Q: What does PBE0-D3(BJ) give for gaseous WF6(PMe3)?
A: The shortest W-F distance (centre to ligand) is 1.858 Å, the longest W-F distance (centre to ligand) is 1.887 Å, the W-P distance (centre to ligand) is 2.615 Å, the intrinsic atomic orbital charge on the central W is 2.31 e and the Bader charge on the central W is 3.35 e.

Task: estimate the ωB97X-D3(BJ) result for gaseous WF5Cl⁻ (doublet, anion of: chloropentafluorotungsten).
Answer: shortest W-F distance (center to ligand) 1.874 Å, longest W-F distance (center to ligand) 1.915 Å, W-Cl distance 2.365 Å, smallest Cl-W-F angle 90 degrees, largest Cl-W-F angle 180 degrees and smallest F-W-F angle 87 degrees

Task: estimate the PBE0-D3(BJ) result for gaseous WF5(OMe).
Answer: shortest W-F distance (centre to ligand) 1.842 Å, longest W-F distance (centre to ligand) 1.857 Å, W-O distance (centre to ligand) 1.810 Å, intrinsic atomic orbital charge on the central W 2.38 e and Bader charge on the central W 3.49 e

Q: What does ωB97X-D3(BJ) give for gaseous WF6⁺ (doublet, cation of: tungsten hexafluoride)?
A: The shortest W-F distance (center to ligand) is 1.767 Å, the longest W-F distance (center to ligand) is 2.469 Å, the smallest F-W-F angle is 73 degrees and the largest F-W-F angle is 180 degrees.

Q: What does PBE0-D3(BJ) give for gaseous [WF5]2 (remark: a ground state's spin is unsure)?
A: The shortest W-F distance (centre to ligand) is 1.819 Å, the longest W-F distance (centre to ligand) is 2.088 Å, the intrinsic atomic orbital charge on the central W is 2.21 e, the Bader charge on the central W is 3.12 e and the distance between the two central atoms is 3.337 Å.

Task: estimate the ωB97X-D3(BJ) result for gaseous WF5Cl⁺ (doublet, cation of: chloropentafluorotungsten).
Answer: shortest W-F distance (center to ligand) 1.776 Å, longest W-F distance (center to ligand) 1.808 Å, W-Cl distance 2.645 Å, smallest Cl-W-F angle 77 degrees, largest Cl-W-F angle 180 degrees and smallest F-W-F angle 89 degrees

Task: estimate the ωB97X-D3(BJ) result for gaseous WF5(NEt2)⁺ (doublet, cation of: (diethylamido)pentafluorotungsten) (remark: the ion is at best metastable).
Answer: shortest W-F distance (center to ligand) 1.807 Å, longest W-F distance (center to ligand) 1.820 Å, W-N distance 2.148 Å, smallest F-W-F angle 89 degrees, largest F-W-F angle 170 degrees and smallest F-W-N angle 84 degrees